Simulation summary

With HSE06-D3(BJ)//r²SCAN+rVV10, we obtain for a neutral Ga atom on Ge's site in 2×1-reconstructed clean Ge(001) (periodic surface cell, 1.28 nm²) (remark: r2SCAN+rVV10 missed its lab check; may include the trapping of the dopant's carrier) a ΔE(9→top), negative when favorable of -0.36 eV, an E_seg, 9th → 2nd layer (negative if favorable) of -0.05 eV, a segregation energy from layer 9 to layer 3 (between dimer rows), negative if favorable of -0.13 eV, a segregation energy from layer 9 to layer 3 (beneath a dimer row), negative if favorable of -0.01 eV, a fourth-layer segregation energy between the dimer rows, referenced to the ninth layer, negative if favourable of -0.07 eV and an E_seg(9→4), site below a dimer row, negative = favourable of 0.03 eV.
With r²SCAN+rVV10, we obtain for a neutral Ga atom on Si's site in clean Si(001)-(2×1) under −1.5% biaxial strain (periodic surface cell, 2.29 nm²) (remark: this method missed its lab check; may include the trapping of the dopant's carrier) a ΔE(9→top), negative when favorable of -1.16 eV, an E_seg, 9th → 2nd layer (negative if favorable) of -0.51 eV, a segregation energy from layer 9 to layer 3 (between dimer rows), negative if favorable of -0.34 eV, a segregation energy from layer 9 to layer 3 (beneath a dimer row), negative if favorable of -0.59 eV and a ΔE(9→6), negative when favorable of -0.03 eV.